{"formula": "NbB2", "sg": "P6/mmm", "xc": "DFT-r2SCAN", "bulk modulus (uniform strain with no internal relaxation) [GPa]": 297}